DFT results

r2SCAN predicts that the Li-Fe pair (LiGa–FeGa) in gallium nitride GaN (charge -2, Cs symmetry, local vibrational mode: the 2nd highest of 9, mostly of atoms other than the defect's Li) (remark: may lie within the host's longitudinal optical band) has a mode kinetic energy fraction on N at 2.03 Å from the defect's Li of 0.33, a mode kinetic energy fraction on N at 2.02 Å from the defect Li atom (higher value of 2 such neighbors) of 0.12, a mode kinetic energy fraction on N at 2.05 Å from the defect's Li of 0.11 and a fractional contribution to the mode's kinetic energy from the smaller contributor of 2 nitrogen atoms 2.02 Å from the defect's lithium of 0.11.